DFT results

* GaN (0001) surface, 2×2, Ga adatoms, otherwise adsorbate-free, neutral Si atom on Ga's site, 1.05 nm² cell: r²SCAN+rVV10 (remark: the polar slab has an unscreened field) mean length of the Si atom's bonds to the host (in an adatom's place) 2.46 Å, mean length of the Si atom's bonds to the host (in the top atomic layer (a site that bears an adatom)) 1.96 Å, mean length of the Si atom's bonds to the host (in the top atomic layer (a threefold site)) 1.79 Å, avg. Si-host bond length (Si in atomic layer 3) 1.77 Å, mean length of the Si atom's bonds to the host (in the fifth atomic layer) 1.77 Å
* clean Si(001)-(2×1) surface with As as the topmost atomic layer, reaction Si (adatom) + As (top layer) → Si (top layer) + As (adatom) (incorporation of an adatom), 2.36 nm² cell: r²SCAN+rVV10 mean length of the bonds between the silicon adatom and neighbouring substrate atoms 2.36 Å, d_avg(Si–host) for the bonds of top-layer Si 2.38 Å
* H-covered InP(001)-2×2, neutral Si atom on In's site, one H on each dimer, 1.39 nm² cell: r²SCAN+rVV10 average Si–host bond length for Si in the second atomic layer 2.31 Å, mean length of the Si atom's bonds to the host (in the fourth atomic layer) 2.28 Å, average bond length between a Si atom in the sixth atomic layer and its host neighbors 2.30 Å, mean length of the Si atom's bonds to the host (in the eighth atomic layer) 2.29 Å, mean length of the Si atom's bonds to the host (in the tenth atomic layer) 2.31 Å